Formula	Space group	Method	Lattice thermal conductivity κa at 300 K from r2SCAN BTE calculations [W/m-K]	b-axis lattice thermal conductivity at 300 K from the Boltzmann transport equation with r2SCAN [W/m-K]	c-axis κ_lat at 300 K from first-principles Boltzmann transport (r²SCAN) [W/m-K]	Phonon mean-free-path at a normalised accumulated thermal conductivity of 0.5 at 300 K (Peierls–Boltzmann equation, r²SCAN) [nm]	Isotropic average of the lattice thermal conductivity tensor at 300 K without isotopic disorder (phonon Boltzmann equation, r2SCAN meta-GGA) [W/m-K]	Relative weight of four-phonon processes in the scattering of heat-conducting phonons at 300 K (r2SCAN Boltzmann transport) [%]
ZnCN2	I-42d	r²SCAN+rVV10	4.87	4.87	6.23	39.8	5.38	33.3